Computed values

We ran PBE0-D3(BJ) on r²SCAN+rVV10 geometries on the reaction La-O + HF → La-F + H-O of one molecule with one La-O bond in glassy La₂Si₂O₇ (for a single typical 2.46 Å bond, target La 6-fold coordinated by O, leaving O attached to 1 Si and 2 La at 120° and 132° to the bond) (remark: the same calculation in r2SCAN+rVV10 missed its lab check on reaction energies; a learned potential made the glass; other bonds change too; the search is unsure in glasses with a metal; the molecule falls apart with no barrier) and found that its reaction energy (from the free gas and the empty glass, negative if favourable) is -0.35 eV. We ran HSE06-D3(BJ)//r²SCAN+rVV10 on the reaction Al* + DME(g) → Al(DME)* (DME = 1,2-dimethoxyethane) at a top Al atom (originally bonded to 3 O and 3 F) on fluorinated α-Al₂O₃(0001) with 15.3 F/nm² (simulation cell with a 1.37 nm² cross-section parallel to the surface) (remark: not checked against measurements; a state may be metastable) and found that its reaction energy of the ligand's uptake is 0.36 eV. When the reaction cyclo[CH(SiH2)CHCHCHCH]* → (Cp)* + SiH2* on Si-terminated NbSi2(10-12) is calculated with RPBE//rev-vdW-DF2 (remark: not checked against measurements), the reaction energy (each species adsorbed separately) is -0.04 eV. We ran r²SCAN + T-matrix and Boltzmann transport on the point defect Sn_Ga in zinc blende gallium phosphide [F4̄3m, no. 216] (q = +1, defect density 1×10²⁰ cm⁻³, without phonon-carrier scattering) (remark: this method missed its lab check on dopants that give free carriers; the defect's scattering is probably a little low) and found that its lattice thermal conductivity at 300 K (with only the defect's force-constant change) is 95.4 W/(m K). We ran r²SCAN with semicore states on an O atom (bonded to 2 In and 1 Ga at 1.85 to 2.22 Å) in amorphous In-Ga-O with In:Ga = 3:1 (no defects, quench #2) (remark: such values missed their lab check; a learned potential made the glass) and found that its quadrupole coupling C_Q of ¹⁷O is -4.71 MHz. When an O atom (in C6H20HfN3O3Zr; bonded to Zr and Hf) of the adsorbed product of the step Zr-O-H* + Hf(NMe2)4 → Zr-O-Hf(NMe2)3* + HNMe2 (earlier: ZrCl4 binds at O-H and loses Cl as HCl, then H2O replaces the grafted group's Cl with OH, releasing HCl (three times)) on SiO₂(101) (α-cristobalite, single SiOH: 4.9 nm⁻²) (surface coverage 0.61 nm⁻²) is calculated with r²SCAN ΔSCF on r²SCAN+rVV10 geometries (remark: its lab check passed, but had no case like this; the product may have lower forms), the core-level O 1s binding energy (from the vacuum level of the adsorbate-free surface, calibrated to one measured line) is 535.57 eV, the core-level O 1s binding-energy shift (relative to the substrate's own line) is -2.41 eV, the initial-state part of the O 1s shift (relative to the substrate's own line) is -1.15 eV and the final-state (screening) part of the O 1s shift (relative to the substrate's own line) is -1.26 eV. When the decomposition of surface-bound MoF₆ to surface-bound MoF₅ and F on Mo(110) with 5.3 coadsorbed NH per nm² (1.12 nm² of surface per periodic cell) is calculated with r²SCAN+rVV10//rev-vdW-DF2 (remark: the same calculation in rev-vdW-DF2 missed its lab check on clean surfaces' barriers; the layer rearranges into a higher form than its reference, and a lower one may exist; DFT didn't follow the whole path; the saddle is mainly another motion than the bond's breaking; the clean surface's value is doubtful), the energy of the transition state less that on the clean surface, both relative to the gas is -0.52 eV. When the Ir(111) surface reaction cyclo[CH(O)CHCH₂CH₂CHCH]* → 1,3-cyclohexadiene* + O* (chd: 1,3-cyclohexadiene) is calculated with rev-vdW-DF2, the O-C distance in the transition state (breaking bond) is 1.95 Å, the magnitude of the transition state's imaginary frequency (rigid slab) is 406 cm-1, the net Bader charge on the adsorbate in the transition state is -0.71 e and the zero-point correction to the forward barrier is -0.04 eV.